HSE06-D3(BJ)//r²SCAN+rVV10 predicts that H2 adsorbed on β-Si3N4(0001) with 6.0 OH and 6.0 NH per nm², carrying the product of O-H* + Ru(tmm)(CO)3 → O-Ru(CO)3(tmm·H)* (cell footprint 1.50 nm²) (remark: not checked against measurements; the slab has a lower form) has a molecular adsorption energy (negative if bound) of -0.09 eV.
rev-vdW-DF2//r²SCAN+rVV10 predicts that MoOCl4 adsorbed on fluorine-functionalized amorphous Al2O3 at a coverage of 7.2 F/nm² (cell footprint 1.11 nm²) (remark: not checked against measurements; includes a rearrangement of the surface; one patch of a glass that a learned potential made; the slab has a lower form) has a molecular adsorption energy (negative if bound) of -1.08 eV.
ωB97M-V//r²SCAN+rVV10 gives dichlorobis(cyclopentadienyl)hafnium adsorbed on amorphous Ta2O5 with 4.7 OH per nm² (1.27 nm² cell) (remark: not checked against measurements; one patch of a glass that a learned potential made; the slab has a lower form) a molecular adsorption energy (negative if bound) of -1.60 eV.
ωB97M-V//r²SCAN+rVV10 predicts that (benzene)(1,3-cyclohexadiene)ruthenium adsorbed on methylated a-SiO2 representing SiOCH, with surface densities of 2.8 nm⁻² for Si-CH3 and 1.4 nm⁻² for OH (cell footprint 1.45 nm²) (remark: not checked against measurements; one patch of a glass that a learned potential made; the slab may have a lower form) has a molecular adsorption energy (negative if bound) of -0.91 eV.